Computed values

crystal	space group	theory	result
Cu2HgSnTeSe3	Cm	GW (G0W0 from HSE06)	calculated Eg^dir 0.37 eV
GdNbO4	C2/c	r2SCAN + spin-orbit coupling	magnetic anisotropy energy density 0.017 MJ/m³; MCA energy 0.0079 meV per magnetic atom
Ba2CaZn intermetallic	P4/mmm	DFT (r2SCAN)	modulus of the calcium nuclear quadrupole coupling e²Qq/h 0.118 MHz; highest-frequency Ca NQR line 0.025 MHz; Zn-site Vzz 1.00 ×10²¹ V/m²; asymmetry parameter η of the Zn EFG tensor 0.00; modulus of the zinc nuclear quadrupole coupling e²Qq/h 2.96 MHz; highest-frequency Zn NQR line 0.888 MHz
MnPt5Ge	P4/mmm	DFT (r2SCAN)	Ge-site Vzz 0.65 ×10²¹ V/m²